{"compound": "ZnTe", "space_group": "F-43m", "system": "in shear on (111) along [11-2], other stresses relaxed", "method": "DFT (r2SCAN)", "length of the most stretched Zn–Te bond at 57.8% shear strain [angstrom]": 2.923}